[PBEsol on HSE06 geometries] quartz (silicon dioxide) [P3₂21], N_O–Al_Si pair, charge +1, spin 1/2, about C1 symmetry, nucleus: Si with 3 O at 1.59 to 1.63 Å and 1 N at 1.82 Å, 1.82 Å from the atom with the most spin: site spin magnetisation (Voronoi-cell integration) = 0.010 electrons
[r2SCAN] amorphous In-Ga oxide (In:Ga = 1:5), Ga atom (neighbours O at 1.85, 1.88, 1.92 and 2.00 Å; nearest metal Ga at 3.18 Å; 1.77 Å from the defect) at an O vacancy (charge +1; the missing O was bonded to 1 In and 2 Ga; nearest metals Ga at 1.8 Å, In at 2.0 Å, Ga at 2.5 Å, Ga at 3.4 Å and Ga at 3.5 Å) (remark: not checked against measurements; a learned potential made the glass; this method's Ga and In couplings were 30 to 70% too small in two measured radicals; the isotropic part lacks core polarization): ⁶⁹Ga isotropic hyperfine coupling constant = 516 MHz, smallest-magnitude principal value of the ⁶⁹Ga hyperfine tensor = 501 MHz, ⁶⁹Ga hyperfine principal value (intermediate in magnitude) = 503 MHz, gallium-69 principal hyperfine parameter A of largest magnitude = 544 MHz